Calculated properties

nitrogen substituting for oxygen in amorphous gallium zinc oxide with Ga:Zn = 1:1, at an O site originally bonded to Ga at 1.85 Å, Ga at 1.89 Å, Zn at 2.12 Å, Zn at 2.25 Å | HSE06 (relaxed in HSE06) (remark: a learned potential made the glass; not checked against measurements, and a related check on crystals missed; the RPA puts such levels lower in energy; one site in one model) | transition level (+/−) below Ec 1.57 eV
interstitially incorporated O2 molecule in amorphous indium-zinc oxide (In:Zn molar ratio of 1:2), at a site beside a void where it rests at charge 0 as a triplet O2 molecule, with O bonded to Zn at 2.25 Å, Zn at 2.41 Å, and O bonded to no metal | HISS (remark: a learned potential made the glass; not checked against measurements, and a related check on crystals missed; one site in one model; includes a lasting rearrangement of the glass) | double acceptor level (−/2−) below Ec 0.82 eV
hydrogen interstitial (H_i) in amorphous In-Sn oxide with In:Sn = 9:1, 153-atom sample no. 4 | HISS (remark: a learned potential made the glass; not checked against measurements) | E_CBM − ε(+1/-1) for the lowest-energy site at each q (hydride only at q = -1) -1.00 eV | (+1/-1) charge transition level below the conduction band minimum, between the most stable site of each charge state -0.89 eV
HfZrO4 (Cmmm), interstitial W | DD-RSH-CAM (remark: a lower state may be missing; spin-orbit coupling matters here, and is left out; less sure for a partly filled d or f shell; the carriers may be the host's own; a charge may not be stable; this method missed its lab check) | transition level (2−/4−) below Ec 0.71 eV